PBEsol gives Al<sub>3</sub>CoTi<sub>2</sub> (R-3m, no. 166) a volume per atom of 14 Å3/atom.
SevenNet-0 (machine-learned potential) gives CrMn<sub>5</sub> (Cmmm, no. 65) a lowest zone-centre optic mode frequency (negative when imaginary) of 37.11 cm-1.
SCAN+rVV10 predicts that Fe3Al2B2 (Cmmm) (remark: doubtful: it includes the strain energy of another functional's geometry) has an enthalpy of formation of -0.4 eV/atom.
HSE06 predicts that Al<sub>3</sub>Rh<sub>5</sub> (Cmmm, no. 65) (+1% (010) biaxial strain) has a calculated electronic band gap of 0.0 eV.
PBEsol gives Mo<sub>4</sub>Cr<sub>2</sub>Ta<sub>3</sub> (P-3m1, no. 164) (uniaxial [1-100] strain of +2.25%, laterally clamped) a calculated electronic band gap of 0.0 eV.
PBEsol predicts that Co2Pd2Ni3 (Cm) has a magnetic moment per atom of 0.9 μ_B/atom.
r²SCAN gives TiLiSe<sub>2</sub> (R-3m, no. 166) a mass density of 4.678 g/cm^3, a ⟨d<sub>NN</sub>⟩ of 2.641 Å, a unit-cell edge length a of 3.694 Å, a unit-cell parameter c of 19.17 Å and a mean bond length between the Ti site and its 6 nearest neighbours of 2.617 Å.
r²SCAN+rVV10 gives InGeTe<sub>3</sub> (P-31m, no. 162) (+0.5% (0001) biaxial strain) a unit-cell edge length a of 7.187 Å, a unit-cell parameter c of 7.194 Å, a mass density of 5.885 g/cm^3, a ⟨d<sub>NN</sub>⟩ of 2.636 Å, a shortest Te–neighbor distance in the first coordination shell of 2.583 Å and a distance from Te to its farthest first-shell neighbor of 2.583 Å.
HSE06 predicts that Ti<sub>2</sub>SiWC<sub>4</sub> (P3m1, no. 156) has a volume per atom of 12 Å3/atom.
EAM (force field) predicts that L21 AlCo<sub>2</sub>Ti (uniaxial [001] strain of +1%) has a strain-induced change in total energy of -0.127 meV/atom and a longitudinal stress in uniaxial tension (+) or compression (−) of -0.255 GPa.
HSE06 gives Au<sub>4</sub>Pd (Immm, no. 71) a N(E) within ~0.2 eV of E<sub>F</sub> of 0.272 states/eV per atom.
MS2 gives RhZrHf<sub>4</sub> (P4/mmm, no. 123) (uniaxial [001] strain of +1%, laterally clamped) a N(E) within ~0.2 eV of E<sub>F</sub> of 1.009 states/eV per atom.